First-principles data

When Mg2Mn2AsBr5 (Cmmm) is calculated with r2SCAN+U+rVV10, the density is 4.32 g/cm³.

We ran PBE on EuPdAs (P63/mmc) and found that its density is 8.24 g/cm³, its energy above competing phases is -66 meV/atom, its cohesive energy is 3.92 eV/atom and its states at Fermi level is 1.42 per eV per atom.

We ran vdW-DF-cx on As₂S₃ (Cc) and found that its density is 3.62 g/cm³. In the lab, As2S3 (phase not stated) shows a density of 3490 kg/m³.

We ran r2SCAN on VNiB (Cmcm) and found that its density is 7.04 g/cm³, its cohesive energy is 5.75 eV/atom and its states at Fermi level is 0.609 per eV per atom.

We ran PBE on HfIr3B (Pm-3m) and found that its density is 17.63 g/cm³, its energy above competing phases is 187 meV/atom, its cohesive energy is 7.52 eV/atom and its states at Fermi level is 0.07 per eV per atom.

We ran r2SCAN on LaScGe₃ (P6₃/mmc) and found that its density is 5.99 g/cm³, its energy above competing phases is 28 meV/atom, its cohesive energy is 4.71 eV/atom and its states at Fermi level is 0.51 per eV per atom.

When LiAlSi₄O₁₀ petalite is calculated with r2SCAN, the density is 2.38 g/cm³, the energy above competing phases is 4 meV/atom and the cohesive energy is 6.29 eV/atom. Experiment gives it a density of 2.42 g/cm³ (petalite, specific gravity of mineral).

We ran r2SCAN+U on Fe₃Ti₄O₁₃ (Cm) and found that its density is 4.12 g/cm³, its energy above competing phases is 87 meV/atom and its states at Fermi level is 0.16 per eV per atom.

When Li2CrF4 (P4/mcc) is calculated with r2SCAN+U, the density is 2.37 g/cm³.

When Mn2CoPt4 (P2/m) is calculated with r2SCAN, the density is 15.62 g/cm³ and the cohesive energy is 5.30 eV/atom.

We ran PBE on CdCN₂ (R3̄m) and found that its density is 4.63 g/cm³, its energy above competing phases is 113 meV/atom and its cohesive energy is 4.68 eV/atom.

When LaIrPtAl₂ (I4mm) is calculated with PBE, the density is 9.84 g/cm³, the energy above competing phases is 18 meV/atom, the cohesive energy is 5.77 eV/atom and the states at Fermi level is 0.59 per eV per atom.